Calculated properties

Q: What does HSE06 give for Rh5NbZr6 in Immm, #71?
A: The density of states within about 0.4 eV of the Fermi energy is 0.586 states/eV per atom.

Q: What does r²SCAN-L give for V12MoW in P-1?
A: The density of states within about 0.4 eV of the Fermi energy is 1.452 states/eV per atom.